DFT results

triclinic Al9 N1 Sb8 (P1)
functional: r²SCAN
net magnetic moment μ: 0.00 μ_B/atom

cubic perovskite BaPaO3
functional: r²SCAN
net magnetic moment μ: 0.00 μ_B/atom

hexagonal Cu3 Sb4 V2 (P63/mmc)
functional: r²SCAN
net magnetic moment μ: 0.00 μ_B/atom

tetragonal Pd1 Ti3 Zn2 (P4/mmm)
functional: r2SCAN+rVV10
remark: the magnetic order is undecided
net magnetic moment μ: 0.00 μ_B/atom

cubic Ta (Im-3m)
functional: r²SCAN
net magnetic moment μ: 0.00 μ_B/atom

monoclinic Hg2 Se3 Zn1 (Cc)
functional: r2SCANh
net magnetic moment μ: 0.00 μ_B/atom

tetragonal Al1 Re2 (I4/mmm)
functional: PBEsol
net magnetic moment μ: 0.00 μ_B/atom

Y16Mo15SbO48 (P-1)
functional: r2SCAN+U
net magnetic moment μ: 0.04 μ_B/atom

orthorhombic Al1 Sc3 Si2 (Cmcm)
functional: r²SCAN
net magnetic moment μ: 0.00 μ_B/atom

triclinic La4 Mn1 Ni1 O12 Ti2 (P-1)
functional: r2SCAN+U
net magnetic moment μ: 0.00 μ_B/atom

orthorhombic Al5 Ge5 V2 (Cmcm)
functional: PBEsol
net magnetic moment μ: 0.00 μ_B/atom

Cu16Zn7BeGe8S32 (P-42m)
functional: r2SCANh
net magnetic moment μ: 0.00 μ_B/atom

rhombohedral Hf1 O1 Zr3 (R3)
functional: r2SCAN+rVV10
net magnetic moment μ: 0.00 μ_B/atom

tetragonal Ga1 O6 Sb1 Sr2 (I4/m)
functional: HSE06
net magnetic moment μ: 0.00 μ_B/atom

rhombohedral Ba24 Nb15 O64 Se1 (R3m)
functional: r²SCAN
remark: the magnetic order is undecided
net magnetic moment μ: 0.01 μ_B/atom

orthorhombic O5 Pa1 Sb1 (Pmma)
functional: r²SCAN
net magnetic moment μ: 0.00 μ_B/atom

orthorhombic C1 Ga1 Zr3 (Cmcm)
functional: PBEsol
net magnetic moment μ: 0.00 μ_B/atom

orthorhombic Nb1 Si1 (Cmcm)
functional: PBEsol
net magnetic moment μ: 0.00 μ_B/atom

monoclinic As1 Ge1 P1 Zn1 (Cc)
functional: r²SCAN
net magnetic moment μ: 0.00 μ_B/atom

orthorhombic Al2 Ca1 O4 (Pna21)
functional: r²SCAN
net magnetic moment μ: 0.00 μ_B/atom

trirutile LiTaWO6
functional: r2SCAN+rVV10
net magnetic moment μ: 0.00 μ_B/atom

tetragonal Ga1 Lu4 S3 (I4/mmm)
functional: r2SCAN+rVV10
net magnetic moment μ: 0.00 μ_B/atom

triclinic I2 S2 V1 (P-1)
functional: r²SCAN
net magnetic moment μ: 0.00 μ_B/atom

orthorhombic Ir3 Zn1 (Imm2)
functional: PBEsol
net magnetic moment μ: 0.00 μ_B/atom